Computed values

zinc blende boron nitride, Mg_B, charge 0, spin 1/2, about C3v symmetry, nucleus: N with 4 B at 1.56 to 1.57 Å, 2.34 Å from the atom with the most spin, mean of 3 alike | PBEsol on HSE06 geometries | a_iso(¹⁴N) 2.99 MHz | ¹⁴N anisotropic hyperfine constant b (A∥ = a + 2b) 3.15 MHz | e²Qq/h (¹⁴N) 0.33 MHz | atomic spin population (Voronoi partitioning) 0.050 electrons
wurtzite AlN (space group P63mc), Fe on Al's site, charge +1, spin 2, about C3v symmetry, nucleus: N with 1 Fe at 1.89 Å and 3 Al at 1.95 Å, 1.89 Å from the atom with the most spin | PBEsol on HSE06 geometries | a_iso(¹⁴N) 0.12 MHz | ¹⁴N anisotropic hyperfine constant b (A∥ = a + 2b) -1.84 MHz | e²Qq/h (¹⁴N) 2.83 MHz | atomic spin population (Voronoi partitioning) 0.024 electrons
wurtzite GaN (space group P63mc), In on Ga's site next to Mg on Ga's site, charge 0, spin 1/2, about C1 symmetry, nucleus: N with 3 Ga at 1.91 Å and 1 Mg at 2.05 Å, with the most spin | PBEsol on HSE06 geometries (remark: may not be the lowest state of this charge; the cell is far too small for this state; not a gapped ground state in this method; sensitive to the k-mesh) | a_iso(¹⁴N) 1.14 MHz | ¹⁴N anisotropic hyperfine constant b (A∥ = a + 2b) 2.33 MHz | e²Qq/h (¹⁴N) -1.63 MHz | atomic spin population (Voronoi partitioning) 0.051 electrons